Simulation summary

Within r²SCAN, LaY₃Co₂ (C2/m) is found to have a density of 5.47 g/cm³. Within r2SCAN+rVV10, CuSnOS (P4/nmm) (remark: elastically unstable) is found to have a density of 4.85 g/cm³. BaAgF₆ (R3̄m) was studied in r²SCAN, where its density equals 5.04 g/cm³. Within r2SCAN+U, HfVF₆ (C2/m) is found to have a density of 4.33 g/cm³. Zr₂TaZn (P4/mmm) was studied in r²SCAN (remark: elastically unstable), where its density equals 9.14 g/cm³. Within r²SCAN, Ta₅Mn₄Rh (P4/mmm) is found to have a density of 14.1 g/cm³. Sr₄MnSn₃O₁₂ (Im3̄m) was studied in r2SCAN+U, where its density equals 6.20 g/cm³. Ba2ZnSn3 (Fmmm) was studied in r²SCAN, where its density equals 5.74 g/cm³. In the lab, CuMn2O4 (Fd-3m) shows a density of 5270 kg/m³. Within r2SCAN+U, copper manganite (I4₁/amd) is found to have a density of 5.34 g/cm³. Sr₂NiPtO₆ (P2₁/c) was studied in r2SCAN+U, where its density equals 7.11 g/cm³. In the lab, GeS2 (orthorhombic, Fdd2) shows a density of 2.94 g/cm³ (single crystal). Within r2SCAN+rVV10, germanium disulfide (Ibam) is found to have a density of 2.94 g/cm³. Within r2SCAN+U, BiMn7O12 (Cm) is found to have a density of 6.20 g/cm³. La₂Ru₂Zn (Immm) was studied in r²SCAN (remark: elastically unstable), where its density equals 8.47 g/cm³. Experimentally, FeNi2 (awaruite, Pm-3m) has a density of 8.1 g/cm³ (natural mineral, specific gravity, minor Co, S and SiO2). Within r²SCAN, FeNi2 (I41/amd) is found to have a density of 8.73 g/cm³. Within r2SCAN+U, Rb₂KNiF₆ (I4/mmm) is found to have a density of 3.83 g/cm³. Sr₂Pd₃InAs₄ (P4̄m2) was studied in r²SCAN, where its density equals 7.13 g/cm³.